{"formula": "Al12P9Sb2As", "sg": "Cm, no. 8", "case": "neutral point defect V_P (site 4 of 6), supercell size: 24 atoms", "xc": "DFT (r2SCAN)", "average outward displacement of the defect's nearest neighbors [Å]": -0.068, "maximum displacement of a host atom from its unrelaxed position [Å]": 0.507}
{"formula": "MoTaSe4", "sg": "P-6m2, no. 187", "case": "point defect I_Se (next to 3 Mo), substituted fraction x = 1/16", "xc": "rev-vdW-DF2", "density of states N(E) averaged over approximately EF ± 0.4 eV [states/eV per atom]": 0.406}
{"formula": "Si3GeC2", "sg": "Pm, no. 6", "xc": "DFT (r2SCAN)", "remark": "doubtful: it includes the strain energy of another functional's geometry", "enthalpy of formation [eV per atom]": 0.30}
{"formula": "tetragonal zircon bismuth orthovanadate", "sg": "I4_1/amd, no. 141", "case": "(110) slab, film thickness 5.2 Å", "xc": "hybrid DFT (HSE06)", "calculated bandgap energy [eV]": 4.75}
{"formula": "W4Ta2C3N3", "sg": "Cm, no. 8", "xc": "rev-vdW-DF2", "density of states N(E) averaged over approximately EF ± 0.4 eV [states/eV per atom]": 0.178, "mixing enthalpy with respect to Amm2 TaW2N3 and Amm2 TaW2C3 [meV/atom]": -164.3}
{"formula": "Al3Cu2", "sg": "C2/m, no. 12", "xc": "PET-MAD-S 1.6 (machine-learned potential)", "enthalpy of formation [eV per atom]": -0.13}
{"formula": "AlHf5N8", "sg": "I-4m2, no. 119", "case": "far configuration", "xc": "DFT-PBEsol", "minimum distance between the two aluminum atoms [Å]": 6.289}
{"formula": "K3AuGe4", "sg": "Pmmn", "case": "(100) surface, 9.9 Å film", "xc": "DFT-PBEsol", "surface energy σ [J/m²]": 0.37}
{"formula": "AlIn3SbAs3", "sg": "R3m", "case": "neutral As-on-In antisite, 32-atom cell", "xc": "DFT-PBEsol", "average outward displacement of the defect's nearest neighbors [Å]": -0.034, "maximum displacement of a host atom from its unrelaxed position [Å]": 0.188}
{"formula": "AlGa3In2SbAs5", "sg": "Cm, no. 8", "xc": "PET-OMat-S (machine-learned potential)", "cell volume per atom [Å³ per atom]": 26.7}
{"formula": "GeSi5N8", "sg": "R-3m, no. 166", "case": "point defect C_N (next to 4 Si), substituted fraction x = 1/16", "xc": "r2SCAN+D3(BJ)", "total spin moment per cell [μ_B]": 1, "max. atomic spin moment ms [μ_B]": 0.345}
{"formula": "PtPdGeSi", "sg": "Pm, no. 6", "xc": "DFT-PBE", "calculated density [g/cc]": 10.44, "⟨dNN⟩ [Å]": 2.462, "cell parameter a [Å]": 5.718, "lattice constant b [Å]": 3.639, "c [Å]": 6.152, "β (conventional cell) [deg]": 90.49}
{"formula": "PtNi3GeSi3", "sg": "Pm, no. 6", "xc": "revTPSS", "density of states N(E) averaged over approximately EF ± 0.4 eV [states/eV per atom]": 0.318}
{"formula": "HfNbAlC", "sg": "P-3m1", "case": "(10-10) surface, 8.3 Å film", "xc": "DFT (r2SCAN)", "work function φ [eV]": 4.01}
{"formula": "CoRh", "sg": "P-6m2, no. 187", "case": "point defect Ru_Co, substituted fraction x = 1/18", "xc": "DFT (r2SCAN)", "density of states N(E) averaged over approximately EF ± 0.4 eV [states/eV per atom]": 0.877, "spin polarisation of the electronic states near the Fermi level [%]": -31.67, "total spin moment per cell [μ_B]": 45.82, "max. atomic spin moment ms [μ_B]": 2.193}
{"formula": "AlGaInP3", "sg": "P3m1, no. 156", "case": "(11-20) slab, film thickness 4.0 Å", "xc": "PBE+D3", "CBM depth below vacuum [eV]": 3.72}